* NiSi, thin film exposing the (001) face, about 11 Å thick, with Hf for the outermost Ni: optB88-vdW density of states within about 0.2 eV of the Fermi level 0.362 states/eV per atom
* CuMg3Sc4 (110) in P4/mmm, No. 123, 4.6 Å film: r²SCAN+D3(BJ) density of states within about 0.2 eV of the Fermi level 0.901 states/eV per atom